- iron(II) sulfide (space group P6$_{3}$/mmc): PET-OMat-S (machine-learned potential) (remark: without LO-TO splitting) highest-frequency Γ mode without LO–TO splitting 297 cm^-1